Task: estimate the r²SCAN+rVV10 result for monoclinic Y2MgTe4 in C2/m, #12.
Answer: largest phonon frequency in the Brillouin zone 261 1/cm, frequency of the uppermost LO branch as q → 0 261 1/cm, mean phonon frequency 121 1/cm, equivalent Debye temperature for the first phonon frequency moment 231 K, width of the largest phonon bandgap 0 1/cm and ZPVE 22.4 meV atom⁻¹

Q: What does r2SCAN give for triclinic Gd3NbO7 in P-1, #2?
A: The largest phonon frequency in the Brillouin zone is 850 1/cm, the mean phonon frequency is 315 1/cm, the equivalent Debye temperature for the first phonon frequency moment is 604 K, the width of the largest phonon bandgap is 13 1/cm, the ZPVE is 58.5 meV atom⁻¹ and the isochoric specific heat capacity (298 K) is 0.326 J/g·K.

Task: estimate the PBEsol+U result for Ni2ScSbO6 in R3.
Answer: maximum squared thickness-shear coupling factor 1.9 %, largest effective e_31 of a substrate-clamped film 0.51 C/m² and energy harvesting figure of merit in the optimum orientation 2.3 GPa

Task: estimate the r2SCAN result for YAg2ScO4 in P-3m1 (at 600 K).
Answer: cutoff frequency for 50% of the phonon heat transport 80 1/cm and cutoff frequency for 90% of the phonon heat transport 252 1/cm